Formula & Symmetry & Method & Remark & Result \\
\hline
N4SiSnZn2 & I-4 & DFT (r2SCAN) & signs depend on the cell's orientation & piezoelectric matrix element e14 (stress-charge form) -0.58 C/m2; piezoelectric matrix element e15 (stress-charge form) -0.10 C/m2; piezoelectric matrix element e31 (stress-charge form) -0.12 C/m2; piezoelectric matrix element e36 (stress-charge form) -0.40 C/m2 \\
MgAl2Si6O16 & P1 & DFT (r2SCAN) & signs depend on the cell's orientation & piezoelectric matrix element e11 (stress-charge form) 0.12 C/m2; piezoelectric matrix element e12 (stress-charge form) 0.06 C/m2; piezoelectric matrix element e13 (stress-charge form) -0.03 C/m2; piezoelectric matrix element e14 (stress-charge form) -0.06 C/m2; piezoelectric matrix element e15 (stress-charge form) -0.03 C/m2; piezoelectric matrix element e16 (stress-charge form) 0.00 C/m2 \\